Calculated properties

transition-state theory on HSE06-D3(BJ)//r2SCAN+rVV10 run on amorphous SiO2 with 4.1 OH per nm², etch step (*O)2SiF2 + H2(g) → (*O)SiHF2 + *OH (H2 breaking the Si-O back bond; once the site has reacted with 1 HF), at the Si that starts bonded to F at 1.57, F at 1.58, O at 1.60 and O at 1.61 Å, whose 1.61 Å bond breaks, 1.45 nm² cell (remark: r2SCAN+rVV10 missed its lab check on barriers; one patch of a glass that a learned potential made; one site of one small amorphous model; the surface is metastable, as it has a lower form) finished: log10 of the rate of crossing the barrier in s⁻¹ (from the gas at 1 Torr, per free site, 25 °C) = -35.7, log10 of the rate of crossing the barrier in s⁻¹ (from the gas at 1 Torr, per free site, 250 °C) = -18.7, log10 of the rate of crossing the barrier in s⁻¹ (from the gas at 1 Torr, per free site, 600 °C) = -9.6
transition-state theory on HSE06-D3(BJ)//r2SCAN+rVV10 run on H-covered Si(001)-2×1, reaction GaCl3(g) + H* → GaCl2* + HCl(g) (exchange with a surface group; the two bonds swap partners) at a surface Ge atom next to Ge, 2.36 nm² cell (remark: not checked against measurements) finished: log10 of the rate of crossing the barrier in s⁻¹ (from the gas at 1 Torr, per free site, 400 °C) = 0.1, log10 of the rate of crossing the barrier in s⁻¹ (from the gas at 1 Torr, per free site, 600 °C) = 0.7, log10 of the rate of crossing the barrier in s⁻¹ (from the gas at 1 Torr, per free site, 800 °C) = 1.1, log10 of the rate of crossing the barrier in s⁻¹ (from the gas at 1 Torr, per free site, 1000 °C) = 1.4, log10 of the rate constant of crossing the barrier in s⁻¹ (from the adsorbed state, 400 °C) = 5.3, log10 of the rate constant of crossing the barrier in s⁻¹ (from the adsorbed state, 600 °C) = 7.1
transition-state theory on r2SCAN+rVV10 run on Si(100) 2×1 with both atoms of every dimer bearing one F, etch step (*Si)2(*SiF)SiF + HF(g) → (*Si)2SiF2 + *SiHF (HF breaking the Si-Si dimer bond), surface unit cell of 1.18 nm² (remark: this method missed its lab check on barriers) finished: log10 of the rate of crossing the barrier in s⁻¹ (from the gas at 1 Torr, per free site, 25 °C) = -15.5, log10 of the rate of crossing the barrier in s⁻¹ (from the gas at 1 Torr, per free site, 250 °C) = -7.5, log10 of the rate of crossing the barrier in s⁻¹ (from the gas at 1 Torr, per free site, 600 °C) = -3.1, log10 of the rate constant of crossing the barrier in s⁻¹ (from the adsorbed state, 25 °C) = -11.0, log10 of the rate constant of crossing the barrier in s⁻¹ (from the adsorbed state, 250 °C) = -0.9, log10 of the rate constant of crossing the barrier in s⁻¹ (from the adsorbed state, 600 °C) = 4.5
transition-state theory on RPBE//r2SCAN+rVV10 run on otherwise H-covered 4H-SiC(000-1), reaction H(g) + CH3* → CH4(g) (abstraction by a radical) at a surface C atom, a neighbouring C bears H, 0.98 nm² cell (remark: r2SCAN+rVV10 missed its lab check on barriers) finished: log10 of the rate of crossing the barrier in s⁻¹ (from the gas at 1 Torr, per free site, 1100 °C) = 1.7, log10 of the rate of crossing the barrier in s⁻¹ (from the gas at 1 Torr, per free site, 1350 °C) = 2.3, log10 of the rate of crossing the barrier in s⁻¹ (from the gas at 1 Torr, per free site, 1600 °C) = 2.8